Calculated properties

Zn on Hf's site near the interface of amorphous HfO2 on amorphous In3GaZn2O8 (0.9 Å into the amorphous HfO2 from interface 2, at a site bonded to 8 O) was studied in hybrid DFT (HSE06) (remark: one site in one model; a metastable level; includes a wider rearrangement of the stack; involves a charge at which the stack's own anions bond to each other; this method missed its lab check), where its 0/-1 trap level above the valence band edge of amorphous In$_3$GaZn$_2$O$_8$ equals 2.01 eV, its E$_{CBM}$(a-In$_3$GaZn$_2$O$_8$) − ε(0/-1) equals 0.25 eV, its 0/-1 trap level above the valence band edge of amorphous HfO$_2$ equals 1.96 eV and its E$_{CBM}$(a-HfO$_2$) − ε(0/-1) equals 3.59 eV.